We ran HISS + one-dimensional multiphonon theory with HSE06 coupling on Ni on Y's site in cubic Y2O3 (Ia-3) (on the Y site with 6 O neighbours at a mean 2.28 Å, net spin 2 μB at charge -1 and 1 μB at charge -2, in a metastable form at charge -1) (remark: one vibration describes it poorly; such values missed their lab check badly, and real capture can be far faster) and found that its direct multiphonon electron capture cross-section at room temperature, charge state -1 is 1.9e-17 cm².
When the H adatom on the Si-terminated ZrSi2(021) surface (lattice axes ordered c < a < b, 1.6 H/nm², energetically most favourable site) is calculated with rev-vdW-DF2, the lowest of the three vibrational frequencies of H (host atoms fixed) is 555 cm⁻¹, the frequency ν of the second stiffest of the three localized H modes with the host held fixed is 605 cm⁻¹ and the frozen-host frequency of the hardest of the three vibrational modes of the hydrogen atom is 1741 cm⁻¹.
We ran rev-vdW-DF2 with HSE06 band edges on iridium on the zinc site in zinc-blende ZnSe (F-43m) (Δμi = 0 for all elements, relative to the elemental phases) (remark: not checked against measurements) and found that its formation energy for EF in the middle of the band gap is 3.78 eV and its ground-state defect charge for EF − EV = Eg/2 is 0.00 e.
When a silver–silicon defect pair (Ag_Zn–Si_Zn) in wurtzite zinc oxide (charge +2, C1 symmetry, local vibrational mode: the 2nd highest of 4) is calculated with r2SCAN meta-GGA, the fraction of the mode's kinetic energy localized on the defect's Si atom is 0.44, the fraction of the mode's kinetic energy on an O atom 1.67 Å from the defect's Si (larger fraction of 2 such atoms) is 0.35, the proportion of the vibrational mode's kinetic energy carried by an O neighbour 1.67 Å away from the Si of the defect (lesser share of 2 such neighbours) is 0.17 and the angle between the c axis and the displacement of the defect Si atom is 79 °.
We ran r²SCAN on HSE06 geometries on technetium on the gallium site in wurtzite gallium nitride (charge +2, spin 1, about C3v symmetry, nucleus: N with 1 Tc at 1.92 Å and 3 Ga at 2.03 Å, 1.92 Å from the atom with the most spin) and found that its quadrupolar coupling constant CQ for nitrogen-14 is 0.64 MHz and its net unpaired spin inside the atomic Voronoi polyhedron is 0.103 electrons.
When titanium disilicide (TiSi2) (Fddd) (C54 phase, b < a < c setting, under hydrostatic tension) is calculated with r2SCAN meta-GGA, the engineering volume strain εV at a direction-averaged linear strain of 0.8% is 2.4 %, the engineering volume strain εV at a direction-averaged linear strain of 2% is 6.1 %, the engineering volume strain εV at a direction-averaged linear strain of 4% is 12.5 %, the engineering volume strain εV at a direction-averaged linear strain of 6% is 19.1 % and the engineering volume strain εV at a direction-averaged linear strain of 8% is 25.9 %.
We ran HSE06 on r²SCAN geometries on an O atom (bonded to 1 In and 3 Zn; 2.88 Å from the defect) at an O vacancy (charge +2; the missing O was bonded to 1 Ga and 3 Zn; nearest metals Ga at 2.0 Å, Zn at 2.1 Å, Zn at 2.7 Å, Zn at 2.8 Å and Ga at 3.4 Å) in amorphous mixed oxide of indium, gallium and zinc in the atomic proportions 1:3:6 (remark: such values missed their lab check; a learned potential made the glass) and found that its ¹⁷O quadrupolar coupling constant C_Q is -1.19 MHz.
When a boron–silicon defect pair (B_Al–Si_Al) in wurtzite aluminum nitride (charge 0, spin 1/2, about C1 symmetry, nucleus: Al with 4 N at 1.89 to 1.94 Å, 3.09 Å from the atom with the most spin) is calculated with HSE06 hybrid DFT (remark: the isotropic part lacks core polarization), the isotropic hyperfine parameter a for ²⁷Al is 29.3 MHz and the ²⁷Al anisotropic hyperfine constant b (A∥ = a + 2b) is 1.82 MHz.
When a Ga atom (bonded to 4 O; 3.47 Å from the defect) at an O vacancy (charge 0; the missing O was bonded to 4 Zn; nearest metals Zn at 1.6 Å, Zn at 1.7 Å, Zn at 1.8 Å, Zn at 1.8 Å and Ga at 3.5 Å) in amorphous mixed oxide of indium, gallium and zinc in the atomic proportions 1:1:4 is calculated with r2SCAN meta-GGA (remark: not checked against measurements; a learned potential made the glass; with the core hole its sign may differ), the initial-state Ga 1s core-level binding energy shift relative to the Ga average in the defect-free film is 0.24 eV and the change in the atom's initial-state Ga 1s binding energy on introducing the defect is 0.00 eV.
We ran r²SCAN+rVV10 on one HF molecule in amorphous SiO2 of ordinary density, built by bond switching (at one cell's lowest site, centred 2.6 Å from the nearest atom of the undisturbed glass, closest contact H to O 1.66 Å) (remark: not checked against measurements; the glass is a bond-switching model) and found that its ΔE_sol (free gas → dissolved state, negative if exothermic) is -0.63 eV and its zero-point energy correction to the solution energy is 0.07 eV.
When gaseous RuI3 (name: ruthenium triiodide) is calculated with G0W0@ωB97X-D3(BJ)//ωB97X-D3(BJ) (remark: not checked against measurements), the negative of the energy of occupied level 13 relative to vacuum, counted from the highest, degenerate levels grouped is 10.7 eV, the negative of the energy of occupied level 14 relative to vacuum, counted from the highest, degenerate levels grouped is 10.9 eV, the negative of the energy of occupied level 15 relative to vacuum, counted from the highest, degenerate levels grouped is 11.4 eV, the negative of the energy of occupied level 16 relative to vacuum, counted from the highest, degenerate levels grouped is 11.9 eV, the negative of the energy of occupied level 17 relative to vacuum, counted from the highest, degenerate levels grouped is 12.2 eV and the negative of the energy of occupied level 18 relative to vacuum, counted from the highest, degenerate levels grouped is 12.2 eV.
When an N atom (bonded to 2 C, and to Hf of the surface) of intact adsorbed pyridine on surface-hydroxylated m-HfO2(001) (7.6 OH_br/nm²) (adsorbed at an areal density of 0.95/nm²) is calculated with r²SCAN ΔSCF on r²SCAN+rVV10 geometries (remark: its lab check passed, but had no case like this), the N 1s core ionization energy (relative to the vacuum level of the surface with no adsorbate, calibrated using one experimental peak) is 404.92 eV.